Si, substitutional Pt impurity neighboring a substitutional Al impurity, charge 0, spin 1/2, about C1 symmetry, nucleus: Si with 3 Si at 2.34 to 2.36 Å and 1 Pt at 2.35 Å, with the most spin by HSE06 (remark: the isotropic part lacks core polarization) → ²⁹Si A-tensor principal component of least magnitude -43.2 MHz, intermediate-magnitude principal value of the ²⁹Si hyperfine tensor -44.1 MHz, largest-magnitude principal value of the ²⁹Si hyperfine tensor -121 MHz